r2SCAN, against HSE06's band edges gives Si-site Al (Al_Si) in GeSiO₄ in No. 152 an acceptor ionization energy of 2.40 eV and a depth of the defect's deepest level from the nearer band edge of 2.40 eV.
r2SCAN, against HSE06's band edges predicts that Sc-site Ca (Ca_Sc) in ScAl₃N₄ in No. 38 has an acceptor ionization energy of 1.48 eV.
r2SCAN, against HSE06's band edges gives Ti-site Sc (Sc_Ti) in Ti₂Sn₃O₁₀ in No. 35 an acceptor ionization energy of 0.59 eV and a depth of the defect's deepest level from the nearer band edge of 0.59 eV.
r2SCAN+rVV10, against HSE06's band edges gives Mg-site Ag (Ag_Mg) in MgZnSe₂ in No. 115 an acceptor ionization energy of 1.14 eV and a depth of the defect's deepest level from the nearer band edge of 1.14 eV.
a hydrogen-like model (on r2SCAN+rVV10's band mass) gives Sb-site Hg (Hg_Sb) in ScSb₃Te₆ in No. 166 (remark: a hydrogen-like estimate) an acceptor ionization energy of 0.00 eV and a depth of the defect's deepest level from the nearer band edge of 0.00 eV.
a hydrogen-like model (on r2SCAN+rVV10's band mass) predicts that interstitial F in Bi3Te2S in P-3m1 (remark: a hydrogen-like estimate) has an acceptor ionization energy of 0.00 eV and a depth of the defect's deepest level from the nearer band edge of 0.00 eV.
r2SCAN+rVV10, against HSE06's band edges gives Ag on In's site in In3AlAs4 in P-43m an acceptor ionization energy of 0.21 eV and a depth of the defect's deepest level from the nearer band edge of 0.30 eV.
r2SCAN, against HSE06's band edges predicts that Lu on Ti's site in Sr4Ti3O10 in I4/mmm has an acceptor ionization energy of 0.70 eV and a depth of the defect's deepest level from the nearer band edge of 0.70 eV.
r2SCAN, against HSE06's band edges predicts that Sb-site Sn (Sn_Sb) in Al₈SbAs₇ in No. 216 has an acceptor ionization energy of 0.81 eV and a depth of the defect's deepest level from the nearer band edge of 0.81 eV.
r2SCAN+rVV10, against HSE06's band edges predicts that Se-site Sb (Sb_Se) in 4H-GaSe has an acceptor ionization energy of 0.16 eV and a depth of the defect's deepest level from the nearer band edge of 0.16 eV.
a hydrogen-like model (on r2SCAN's band mass) gives Na on Pb's site in Pb2ZrTiO6 in I4mm (remark: a hydrogen-like estimate) an acceptor ionization energy of 0.00 eV and a depth of the defect's deepest level from the nearer band edge of 0.00 eV.
r2SCAN+rVV10, against HSE06's band edges predicts that As on Te's site in wurtzite CdTe in P63mc has an acceptor ionization energy of 0.12 eV and a depth of the defect's deepest level from the nearer band edge of 0.12 eV.
r2SCAN, against HSE06's band edges gives Sn-site Cr (Cr_Sn) in Sn₂GeSi in No. 122 an acceptor ionization energy of 0.22 eV and a depth of the defect's deepest level from the nearer band edge of 0.22 eV.
r2SCAN, against HSE06's band edges predicts that Si on Te's site in Ag2CdSiTeS3 in Cm has an acceptor ionization energy of 1.01 eV, a depth of the defect's deepest level from the nearer band edge of 0.48 eV, a photon energy ħω_max at the maximum of the defect emission band of 0.77 eV and a classical capture barrier of 0.63 eV.
r2SCAN+rVV10, against HSE06's band edges gives Se-site Ge (Ge_Se) in 2H-WSe₂ an acceptor ionization energy of 0.47 eV and a depth of the defect's deepest level from the nearer band edge of 0.47 eV.
a hydrogen-like model (on r2SCAN+rVV10's band mass) gives F at an interstitial site (Fᵢ) in CdIn₄As₄S in No. 160 (remark: a hydrogen-like estimate) an acceptor ionization energy of 0.04 eV and a depth of the defect's deepest level from the nearer band edge of 0.04 eV.
r2SCAN+rVV10, against HSE06's band edges predicts that Bi-site Sn (Sn_Bi) in Ca₄Bi₂O in No. 139 has an acceptor ionization energy of 0.04 eV and a depth of the defect's deepest level from the nearer band edge of 0.04 eV.
a hydrogen-like model (on r2SCAN+rVV10's band mass) predicts that Al-site Mg (Mg_Al) in Al₂SbAs in No. 122 (remark: a hydrogen-like estimate) has an acceptor ionization energy of 0.04 eV and a depth of the defect's deepest level from the nearer band edge of 0.04 eV.
r2SCAN, against HSE06's band edges predicts that Na on Mg's site in forsterite (Mg2SiO4) in Pnma has an acceptor ionization energy of 1.76 eV, a depth of the defect's deepest level from the nearer band edge of 1.76 eV, a photon energy ħω_max at the maximum of the defect emission band of 3.65 eV and a classical capture barrier of 2.57 eV.
r2SCAN+rVV10, against HSE06's band edges predicts that a substitutional potassium impurity at the zinc site in zinc azide in P2$_{1}$/c has an acceptor ionization energy of 1.56 eV, a depth of the defect's deepest level from the nearer band edge of 1.56 eV, a photon energy ħω_max at the maximum of the defect emission band of 2.09 eV and a classical capture barrier of 0.87 eV.
r2SCAN+rVV10, against HSE06's band edges gives Sb-site K (K_Sb) in Sb₁₆Se₂₁S₃ in No. 2 an acceptor ionization energy of 0.37 eV, a depth of the defect's deepest level from the nearer band edge of 0.37 eV, a photon energy ħω_max at the maximum of the defect emission band of 0.00 eV and a classical capture barrier of 0.01 eV.
r2SCAN, against HSE06's band edges gives Ga-site Hg (Hg_Ga) in Ga₃AlN₄ in No. 8 an acceptor ionization energy of 1.12 eV and a depth of the defect's deepest level from the nearer band edge of 1.12 eV.
r2SCAN, against HSE06's band edges gives S-site Sb (Sb_S) in Cd₂ZnS₃ in No. 44 an acceptor ionization energy of 1.36 eV and a depth of the defect's deepest level from the nearer band edge of 1.00 eV.
r2SCAN, against HSE06's band edges predicts that Al-site Zn (Zn_Al) in InAlP₂ in No. 115 has an acceptor ionization energy of 0.10 eV and a depth of the defect's deepest level from the nearer band edge of 0.10 eV.
r2SCAN, against HSE06's band edges gives Ta-site Ge (Ge_Ta) in Li₅TaO₅ in No. 12 an acceptor ionization energy of 1.59 eV, a depth of the defect's deepest level from the nearer band edge of 1.59 eV, a photon energy ħω_max at the maximum of the defect emission band of 2.25 eV and a classical capture barrier of 0.83 eV.
a hydrogen-like model (on r2SCAN+rVV10's band mass) gives Sb-site Ge (Ge_Sb) in CuAu-ordered InGaSb₂ (remark: a hydrogen-like estimate) an acceptor ionization energy of 0.02 eV and a depth of the defect's deepest level from the nearer band edge of 0.02 eV.
r2SCAN+rVV10, against HSE06's band edges predicts that Se-site Sb (Sb_Se) in Mg₂HgSe₃ in No. 9 has an acceptor ionization energy of 1.28 eV, a depth of the defect's deepest level from the nearer band edge of 0.92 eV, a photon energy ħω_max at the maximum of the defect emission band of 0.51 eV and a classical capture barrier of 0.16 eV.
r2SCAN, against HSE06's band edges predicts that P-site Si (Si_P) in zinc blende BP in No. 216 has an acceptor ionization energy of 0.21 eV and a depth of the defect's deepest level from the nearer band edge of 0.21 eV.
a hydrogen-like model (on r2SCAN+rVV10's band mass) gives interstitial C in SnGeTe2 in Pm (remark: a hydrogen-like estimate) an acceptor ionization energy of 0.00 eV and a depth of the defect's deepest level from the nearer band edge of 0.00 eV.
r2SCAN, against HSE06's band edges gives Co on Si's site in zinc-blende GeSi in F-43m an acceptor ionization energy of 0.49 eV and a depth of the defect's deepest level from the nearer band edge of 0.49 eV.
r2SCAN+rVV10, against HSE06's band edges predicts that Te-site Sn (Sn_Te) in CdBe₄Te₅ in No. 119 has an acceptor ionization energy of 1.48 eV and a depth of the defect's deepest level from the nearer band edge of 1.00 eV.
a hydrogen-like model (on r2SCAN+rVV10's band mass) predicts that Ge-site Na (Na_Ge) in SnGe₇Te₈ in No. 160 (remark: a hydrogen-like estimate) has an acceptor ionization energy of 0.00 eV and a depth of the defect's deepest level from the nearer band edge of 0.00 eV.